Simulation summary

Ca(AsF6)2 (calcium hexafluoroarsenate) (I-42d, No. 122) was studied in r2SCAN meta-GGA, where its electron effective mass equals 1.20 m_e.

Within r2SCAN meta-GGA, YNbAl (P4/nmm) is found to have a mean interband ε2 from 800 to 2500 nm of 33.

Within r2SCAN meta-GGA, As2 Ca1 La1 Pd5 (P4/mmm, No. 123) is found to have a width of hyperbolic range of 0.00 eV and a mean interband ε2 from 800 to 2500 nm of 35.

Within r2SCAN meta-GGA, La2Co3RhAs4 (P-4m2) is found to have a log moment slope with log volume of 1.60 and a hydrostatic bulk modulus of 130 GPa.

Within r2SCAN meta-GGA, Pd13Ga2 (P-1) is found to have a calculated band gap of 0.00 eV.

Mg2 Pt5 Zr1 (I4/mmm, No. 139) was studied in r2SCAN meta-GGA, where its elastic constant (C11) equals 270 GPa, its elastic constant (C12) equals 129 GPa, its elastic constant (C13) equals 146 GPa, its elastic constant (C33) equals 231 GPa, its elastic constant (C44) equals 106 GPa and its elastic constant (C66) equals 116 GPa.

Al4 Pd1 Zn1 (I41/amd, No. 141) was studied in r2SCAN meta-GGA, where its plasma frequency equals 6.80 eV, its rms Fermi velocity equals 10.2 ×10⁵ m/s, its resistivity times mean free path equals 11.7 ×10⁻¹⁶ Ω m², its lowest plasma frequency equals 6.69 eV, its highest plasma frequency equals 7.00 eV and its resistivity times mean free path along best axis equals 11.2 ×10⁻¹⁶ Ω m².

In2 Pt1 Y1 (Cmcm, No. 63) was studied in r2SCAN meta-GGA, where its elastic constant (C11) equals 158 GPa, its elastic constant (C12) equals 67.9 GPa, its elastic constant (C13) equals 99.8 GPa, its elastic constant (C22) equals 167 GPa, its elastic constant (C23) equals 66.0 GPa and its elastic constant (C33) equals 122 GPa.

Within r2SCAN shifted to the HSE06 gap, Cu2 O3 Sr1 (Cmmm, No. 65) is found to have a refractive index at 589 nm (along a) of 3.11, a refractive index at 589 nm (along b) of 2.39 and a refractive index at 589 nm (along c) of 1.85.

Within r2SCAN meta-GGA, S4 Sn1 Ti2 (C2/m, No. 12) is found to have an electrons per atom (filled shells, Ti 3d) of 2.7, a band centre from the Fermi level (filled shells, Ti 3d) of -3.30 eV, an electrons per atom (filled shells, Sn 5s) of 1.9, a band centre from the Fermi level (filled shells, Sn 5s) of -6.43 eV, an electrons per atom (filled shells, Sn 5p) of 1.7 and an electrons per atom (filled shells, S 3p) of 4.6.

Y5SbTe5 (C2/m) was studied in r2SCAN+rVV10, where its nearest neighbours (Y–Sb) equals 3.02 Å and its nearest neighbours (Y–Te) equals 3.02 Å.

Within r2SCAN meta-GGA, Fe1 Mg1 Rh2 (Fm-3m, No. 225) is found to have a site moments (Mg) of -0.04 μB, a site moments (Fe) of 3.42 μB and a site moments (Rh) of 0.64 μB.

Within r2SCAN+rVV10, Ca1 Ce2 Te4 (I-42d, No. 122) is found to have a mean Bader basin volume (Ca) of 14.8 Å³, a mean Bader basin volume (Ce) of 22.2 Å³ and a mean Bader basin volume (Te) of 40.1 Å³.

Within r2SCAN+rVV10, Br6 Cs1 I2 Pd1 (C2, No. 5) is found to have a mean Bader charge (Cs) of 0.88 e, a mean Bader charge (Pd) of 0.65 e, a mean Bader charge (I) of 0.22 e and a mean Bader charge (Br) of -0.33 e.

C2 Ta1 V1 (R-3m, No. 166) was studied in r2SCAN meta-GGA (remark: metallic, and in good metals electrons carry most of the heat), where its electronic thermal conductivity by Wiedemann Franz at 300 K (PBEsol) equals 24 W/(m K), its bulk over shear modulus equals 1.30, its longitudinal sound speed equals 7.49 km/s, its transverse sound speed equals 4.61 km/s, its mean sound speed equals 5.09 km/s, its Debye temperature equals 700 K and its minimum lattice thermal conductivity equals 2.0 W/(m K).

Au1 B1 Pd1 Pt1 (R3m, No. 160) was studied in r2SCAN meta-GGA, where its mean Bader charge (Pd) equals 0.05 e, its mean Bader charge (Pt) equals -0.33 e, its mean Bader charge (Au) equals -0.15 e and its mean Bader charge (B) equals 0.43 e.

Mo1 O5 Te1 (Cc, No. 9) was studied in r2SCAN shifted to the HSE06 gap, where its refractive index at long wavelengths equals 2.28, its electronic permittivity equals 5.22, its refractive index at 589 nm equals 2.40, its birefringence at long wavelengths equals 0.248, its birefringence at 589 nm equals 0.274 and its Abbe number equals 14.

Within r2SCAN meta-GGA, Pd2CuAu4 (C2/m) (remark: metallic, and in good metals electrons carry most of the heat) is found to have a bulk over shear modulus of 4.62, a longitudinal sound speed of 3.65 km/s, a transverse sound speed of 1.50 km/s, a mean sound speed of 1.70 km/s, a Debye temperature of 201 K and a minimum lattice thermal conductivity of 0.58 W/(m K).

Within r2SCAN meta-GGA, KLiSO4 (lithium potassium sulphate) (Pna21, No. 33) is found to have a mean Bader charge (K) of 0.90 e, a mean Bader charge (Li) of 0.91 e, a mean Bader charge (S) of 4.09 e and a mean Bader charge (O) of -1.47 e.

Se3 Sr1 Te1 (Pnma, No. 62) was studied in r2SCAN+rVV10, where its electrons per atom (filled shells, Te 5s) equals 1.9, its band centre from the valence band top (filled shells, Te 5s) equals -11.74 eV, its electrons per atom (filled shells, Te 5p) equals 3.2, its electrons per atom (filled shells, Se 4p) equals 4.7 and its band centre from the valence band top (filled shells, Se 4p) equals -2.64 eV.

Within r2SCAN meta-GGA, Heusler TmAu2In (Fm-3m) is found to have a nearest neighbours (Au–In) of 2.98 Å and a nearest neighbours (Tm–Au) of 2.98 Å.

Ce2 La1 Li3 S6 (C2/m, No. 12) was studied in r2SCAN meta-GGA, where its hole mass (along b) equals 26 m_e and its hole mass (along a) equals 27 m_e.

Within r2SCAN+U, Cr1 Li1 O4 Pd1 (Imma, No. 74) is found to have an energy above hull of 0.0 meV/atom and a density of 5.17 g/cm³.

Within r2SCAN meta-GGA, Ti6AuZn5 (Cmmm) is found to have a states at the Fermi level of 0.49 per eV per atom.

Within r2SCAN meta-GGA, Cr3 Mn2 N1 (P41, No. 76) is found to have a volume of 12.0 Å³/atom.

Within r2SCAN meta-GGA, Co1 Cr1 Hf1 (Imma, No. 74) is found to have a states at the Fermi level per eV per atom of its element (Hf 5d) of 0.53, a states at the Fermi level per eV per atom of its element (Cr 3d) of 0.62 and a states at the Fermi level per eV per atom of its element (Co 3d) of 0.69.

Within r2SCAN meta-GGA, Ta3Cr (Immm) is found to have a resistivity times mean free path along worst axis of 11.8 ×10⁻¹⁶ Ω m².

Nb2VRu9 (P4/mmm) was studied in r2SCAN meta-GGA, where its absorption of a small sphere in water (400 to 700 nm) equals 7.4 μm²/μm³ and its absorption of a small sphere in water (700 to 1350 nm) equals 2.9 μm²/μm³.

Within r2SCAN+rVV10, Hg3UCl6 (C2/c) is found to have a volume of 30.9 Å³/atom.

Ca1 O20 P7 Y1 (C2/c, No. 15) was studied in r2SCAN meta-GGA, where its mean Bader basin volume (Ca) equals 12.0 Å³, its mean Bader basin volume (Y) equals 12.6 Å³, its mean Bader basin volume (P) equals 2.9 Å³ and its mean Bader basin volume (O) equals 18.0 Å³.

face-centered cubic lanthanum metal was studied in r2SCAN meta-GGA, where its unscreened plasma energy of free electrons equals 5.41 eV, its lowest plasmon equals 9.31 eV, its plasmonic quality −ε1/ε2 at 633 nm equals 0.56, its sunlight absorbed by an opaque piece equals 25 %, its daylight through a 10 nm film equals 20 % and its mean interband ε2 from 800 to 2500 nm equals 59.

Within r2SCAN meta-GGA, Mg2 Y2 Zn15 (R-3m, No. 166) is found to have a mean Bader charge (Y) of 1.59 e, a mean Bader charge (Mg) of 1.50 e and a mean Bader charge (Zn) of -0.41 e.